(111) Gd2Ti2O7 pyrochlore surface; r2SCAN; E_surf: 1.25 J m-2
tetragonal CdIn2Se4 in P-42m, tetragonal; r2SCAN+rVV10; cell volume per atom: 28.6 A^3/atom